{"formula": "InVO4", "sg": "Cmcm", "case": "ion: Ag, by: interstitial, directions: 1", "xc": "HSE06 (on a learned potential's structures, which DFT didn't relax again where its forces were small, with any size correction from that potential's own relaxations, and in HSE06's lattice)", "HSE06-calculated migration energy E_m of Ag_i along the easiest route [eV]": 2.099}